crystal & symmetry & system & theory & remark & result \\
\hline
gaseous GaEtCl2 & - & name: dichloro(ethyl)gallium & ωB97X-D3(BJ) & - & zero-point energy 1.853 eV \\
NiSi$_2$ & #225 & randomly distributed C interstitials, concentration of 5.8 per 100 host sites & r²SCAN on PBEsol geometries & many defects may have changed form on relaxing; not fully relaxed & electronic density of states at the Fermi energy, N(E$_F$) 0.24 states/(eV atom) \\
Mo adatom on Mo/Si-terminated A15 Mo3Si(211) & - & non-reconstructed surface, lowest-γ termination & r²SCAN + transition-state theory with r²SCAN vibrations & this method missed its lab check on pure metals' adatoms; this ideal face wouldn't be stable in equilibrium & log10 of the defect diffusion coefficient in cm²/s at 300 °C perpendicular to [01$\bar{1}$] -14.7; lg(δD) for surface mass transport, δD in cm³/s, T = 100 °C, across [01$\bar{1}$], stoichiometric crystal -41.3; lg(δD) for surface mass transport, δD in cm³/s, T = 300 °C, across [01$\bar{1}$], stoichiometric crystal -30.4; lg(δD) for surface mass transport, δD in cm³/s, T = 400 °C, across [01$\bar{1}$], stoichiometric crystal -27.3 \\
interstitial Se inside the layer in free-standing monolayer 2H-MoSe2 & - & - & rev-vdW-DF2 & the same atoms are lower as another defect; such values missed their lab check & (2+/+) defect level above the top of the valence band -0.34 eV; (2+/+) defect level below the bottom of the conduction band 1.83 eV; vacuum-aligned ε(+2/+1) -5.87 eV; (+/0) defect level above the top of the valence band 0.48 eV; donor ionization energy (+/0) 1.01 eV; vacuum-aligned ε(+1/0) -5.05 eV \\
amorphous InGaZnO4 of low density (4.75 g/cm³) & - & O atom (bonded to 1 In, 2 Ga and 1 Zn at 1.91 to 2.25 Å), defect-free, quenched sample 7 & r2SCAN meta-GGA & such values missed their lab check; a learned potential made the glass & electric quadrupole coupling constant C_Q of the O-17 nucleus -3.42 MHz; η (EFG) 0.73 \\
D513 Ni2Al3(11-20) / 3 O atoms per nm² / D513 Ni2Al3(11-20) junction & - & from bottom to top, no twist between close-packed directions & RPBE & the same calculation in r2SCAN missed its lab check; an idealized interface & interface-stack work of separation, weakest plane 2.63 J m-2 \\
the gas-phase ion-pair formation e⁻ + GaMe(hfac) → GaMe⁺ + hfac⁻ + e⁻ & - & hfac: hexafluoroacetylacetonato & r²SCAN-D4//ωB97X-D3(BJ) & not checked against measurements & 0 K thermochemical threshold energy 7.21 eV \\
the aqueous cleavage of the Sn-O bond of Sn(OH)3-OSi(OH)3 (a cluster model of a silicate of Sn) by HCl & - & 3 further explicit waters, etchant at 1 mol/L, its parts already together, a path on which the metal first binds the new group & ωB97M-V/SMD//B3LYP-D4 & this method missed its lab check; the metal has fewer neighbors than in many solids, so may react far more easily than its film; the metal may hold too few waters; ωB97M-V's barriers on metals are below measured ones; forms with a further bridge, which can be much lower, were left out & maximum Gibbs energy rise from the reactants or any minimum to a later transition state at 25 °C 51.5 kJ/mol; log10(k$_{Eyring}$/s⁻¹) per bond at 25 °C with 1 mol/L pre-associated etchant 3.8 \\
diffusion of the Ni vacancy along the Σ9 (221)[1-10] symmetric tilt grain boundary in CsCl-type NiAl & - & - & DFT (PBEsol) & not checked against measurements & migration energy along [1$\bar{1}$0] 1.71 eV; migration energy along [11$\bar{4}$] 1.95 eV; excess migration barrier over bulk for the easiest direction -0.93 eV; migration barrier in the easiest direction minus the bulk's, plus the segregation energy -1.05 eV \\
gaseous AlMe2(SiCl3)⁺ & - & doublet, rearranged, cation of: dimethyl(trichlorosilyl)aluminium & ωB97X-D3(BJ) & - & Hirshfeld charge on Al 0.69 e; spin population (Hirshfeld) of the aluminum atom 0.01 \\
HfCoAs & #62 & at the r2SCAN equilibrium geometry, lattice constants ordered b < a < c & r²SCAN+SOC + Boltzmann transport with a constant mean free path & the same calculation in r2SCAN missed its lab check; its Fermi surface is small, so slight doping could change this greatly & ordinary low-field Hall coefficient R$_H$ for B ∥ a at 295 K (negative for electrons) -272 ×10⁻¹⁰ m³/C; normal Hall coefficient at 295 K (low field along b, negative for n-type conduction) -5.25 ×10⁻¹⁰ m³/C; R$_H$ (ordinary, B → 0, B ∥ c, T = 295 K, negative if electron-like) 192 ×10⁻¹⁰ m³/C; orientation-averaged normal Hall coefficient at 295 K (low field, negative for n-type conduction) -28.2 ×10⁻¹⁰ m³/C \\
(Zn, W) co-doped monoclinic ZrO$_2$ (P21/c) with 3.12% Zn and 3.12% W on the cation sites & - & fully relaxed Zr$_{30}$ZnWO$_{64}$ supercell, one special quasi-random structure & r²SCAN+rVV10 & - & volumetric mass density 5.978 g/cm3; effective polar phonon frequency 341 cm-1 \\
Si–O bond scission in SiF$_3$-OSiF$_3$, a molecular model of SiO$_2$, via acidic hydrolysis with H$_3$O⁺ in water & - & associative pathway, 3 additional explicit waters, etchant concentration 1 mol/L & LC-ωPBE-D3(BJ)/SMD//B3LYP-D4 & this method missed its lab check; the vibrations don't confirm a saddle; probably too high, as the hydronium must stay beside the bond & free energy of TS1 (Si–O formation with H transfer) relative to the isolated reactants at 25 °C 57.3 kJ/mol \\
Al5W & P6322 & W vacancy & r2SCAN meta-GGA & this method missed its lab check on diffusion in compounds & effective formation energy at 300 °C and exact stoichiometry 2.05 eV \\
C & #227 & divacancy (V2), charge 0, spin 1, about C2 symmetry, nucleus: C with 4 C at 1.54 to 1.55 Å, 2.43 Å from the atom with the most spin, mean of 2 alike & HSE06 hybrid DFT & the ground state is unsure; may be spin-contaminated & ¹³C hyperfine tensor eigenvalue with the smallest absolute value 12.6 MHz; ¹³C hyperfine principal value A$_2$ (intermediate in magnitude) 12.7 MHz; largest-magnitude principal value of the ¹³C hyperfine tensor 19.1 MHz; core-polarization contribution to the ¹³C isotropic hyperfine coupling constant -2.03 MHz \\
amorphous TiO2 with 4.1 OH per nm² & - & reaction C4H12NSi* + H2O → C4H13NOSi + H* at a full inhibitor layer of bis(dimethylamino)dimethylsilane (bound by SiMe2(NMe2)2 + H* → SiC4H12N* + C2H7N; 2.0 per nm²), 1.46 nm² cell & r²SCAN+rVV10 & this method missed its lab check on layers' densities and losses; one patch of a glass that a learned potential made & activation barrier from the adsorbed state 1.10 eV; E$_{TS}$ relative to the separated reactants 0.29 eV; adsorbed-product state energy with respect to the isolated reactants -0.46 eV; reaction energy including product desorption, relative to the separated reactants 1.08 eV; desorption energy of the gaseous by-product 1.54 eV \\